Computed values

unsupported 4-cation-layer ZrO2 (110) slab cleaved from the tetragonal P42/nmc phase, indices referred to a 3.6 × 3.6 × 5.2 Å cell, in-plane lattice parameters optimized, as-cut areas used, clean surfaces, symmetry-constrained / HSE06 on r2SCAN+rVV10 geometries (remark: not checked against measurements; keeps its phase only while its symmetry is held; the k-mesh can miss a band edge) / ionisation energy (mean of both faces) 8.32 eV / EA (average of both surfaces) 3.72 eV / theoretical E_gap (counting any surface states) 4.60 eV
vacuum-separated Hf0.5Zr0.5O2 (-101) slab containing 6 cation layers and constructed from the monoclinic structure (space group P21/c), alternating Hf and Zr planes, bare surfaces / r2SCAN+rVV10 (remark: the same calculation in HSE06 missed its lab check; the k-mesh can miss a band edge) / ionisation potential from the bulk valence band maximum averaged over the two faces 6.79 eV
Pca2_1 HfO2 (011) slab in vacuum (6 cation layers), P along c, adsorption of 1 OH⁻ on the P+ surface and 1 H⁺ on the P− surface per 37 Å² / HSE06 on r2SCAN+rVV10 geometries (remark: not checked against measurements; sensitive to the arrangement of H; the k-mesh can miss a band edge) / ionization energy at the positive polar face 7.72 eV / IE of the P⁻ face 6.39 eV / electron affinity χ of the positively poled surface 2.64 eV / P− surface electron affinity 1.30 eV / theoretical E_gap (counting any surface states) 5.08 eV